Computed values

1. PdAl2 (space group Fm-3m, No. 225): HISS+SOC density of states N(E) averaged over approximately EF ± 0.2 eV 0.316 states/eV per atom, mean Fermi velocity ⟨vF⟩ 12.88 10⁵ m/s
2. Sc4AsS4 (space group I4/m): revTPSS density of states N(E) averaged over approximately EF ± 0.2 eV 0.281 states/eV per atom
3. HfNi2Sb (space group Fm-3m): DFT-PBEsol density of states N(E) averaged over approximately EF ± 0.2 eV 0.350 states/eV per atom, mean Fermi velocity ⟨vF⟩ 6.416 10⁵ m/s
4. UNi2Al3 (space group P6/mmm, No. 191): rMS-RPBEl (remark: not the ground state) density of states N(E) averaged over approximately EF ± 0.2 eV 1.090 states/eV per atom, near-EF spin polarization 60.28 %, largest local magnetic moment (spin contribution) 1.839 Bohr magnetons
5. FeCo3Si2 (space group C2/m), at 2.5 GPa: DFT-PBEsol density of states N(E) averaged over approximately EF ± 0.2 eV 0.902 states/eV per atom, near-EF spin polarization -36.30 %, largest local magnetic moment (spin contribution) 2.405 Bohr magnetons
6. CoNi5Cu4 (space group P4/mmm), -1.6% uniaxial strain along [100]: DFT-PBEsol (remark: doubtful: the average over energy may be far from the value at the Fermi level itself, and can even change the other way) density of states N(E) averaged over approximately EF ± 0.2 eV 1.074 states/eV per atom
7. Hf2RuGe (space group P21/m, No. 11): DFT (r2SCAN) density of states N(E) averaged over approximately EF ± 0.2 eV 0.329 states/eV per atom
8. Ta3Fe (space group Pm-3n, No. 223): hybrid DFT (HSE06) density of states N(E) averaged over approximately EF ± 0.2 eV 0.518 states/eV per atom, Hill-averaged shear modulus GH 80.20 GPa, Young's modulus (Voigt–Reuss–Hill average) 216.1 GPa, second-order elastic constant C11 445.3 GPa, second-order elastic constant C12 131.3 GPa, second-order elastic constant C44 49.33 GPa